First-principles data

ZnMe2 adsorbed on bare CoSi2(111), ending in a Si-Co-Si trilayer, coverage 0.91 per nm², intact; r²SCAN+rVV10 (remark: at best metastable, as a reacted form is lower in r2SCAN+rVV10); minimum Zn-Si distance between adsorbate Zn and surface Si 2.97 Å; maximum change in Zn–C bond length upon adsorption 0.014 Å